Computed values

crystal	space group	system	theory	remark	result
Mo4SSe4Te3	P3m1	+2% biaxial strain in the (0001) plane	r2SCAN+rVV10	-	strain energy per atom 10.34 meV per atom; average in-plane stress (tensile positive) 3.644 GPa
Li2SnWO6	P4/m	-	r²SCAN	-	average volume per atom 11.2 Å³/atom
pyrochroite H2MnO2	P-3m1	-	HSE	not the ground state	magnetic moment 1.00 μB per atom
Ta4MoC5	R-3m	-	r²SCAN	-	electronic DOS in a window of about ±0.2 eV centered on the Fermi energy 0.350 states/eV per atom